Simulation summary

With GGA-PBEsol, we obtain for tetragonal Pd4Se in P-42_1c (+1.2% axial strain in the [001] direction) a volume per atom of 15.4 Å3/atom.
Calculations on Ba2HfO4 in I4/mmm with PET-OMAD-S (machine-learned potential) yield a volume per atom of 16.4 Å3/atom.